{"formula": "B2Ga3P5", "sg": "R3m", "xc": "r2SCAN", "formation energy per atom [eV atom⁻¹]": -0.27}
{"formula": "In3P2Sb", "sg": "I-4m2", "xc": "PBEsol", "formation energy per atom [eV atom⁻¹]": -0.12}
{"formula": "AlCu2Ni", "sg": "Pmm2", "xc": "r2SCAN", "formation energy per atom [eV atom⁻¹]": -0.25}
{"formula": "CuMgPtTl", "sg": "F-43m", "xc": "PET-OMAD-S (machine-learned potential)", "formation energy per atom [eV atom⁻¹]": -0.17}
{"formula": "BCRb", "sg": "P63/mmc", "xc": "PBEsol", "formation energy per atom [eV atom⁻¹]": 0.40}
{"formula": "Cd2Ga2O5", "sg": "R3m", "xc": "PBEsol", "formation energy per atom [eV atom⁻¹]": -1.41}
{"formula": "TiV5Sb2", "sg": "P-4m2", "xc": "r²SCAN+SOC", "formation energy per atom [eV atom⁻¹]": -0.28}
{"formula": "Cu4PbS6Sn", "sg": "Cm", "xc": "PBEsol", "formation energy per atom [eV atom⁻¹]": -0.32}
{"formula": "AgCuInSc", "sg": "F-43m", "xc": "PET-OMat-S (machine-learned potential)", "formation energy per atom [eV atom⁻¹]": -0.29}
{"formula": "C3MoSi2", "sg": "Imm2", "xc": "SevenNet-0 (machine-learned potential)", "formation energy per atom [eV atom⁻¹]": 0.07}
{"formula": "InPS2Se2", "sg": "C2", "xc": "PBEsol", "formation energy per atom [eV atom⁻¹]": -0.31}
{"formula": "AgPd", "sg": "Pmmn", "xc": "r2SCAN", "formation energy per atom [eV atom⁻¹]": -0.06}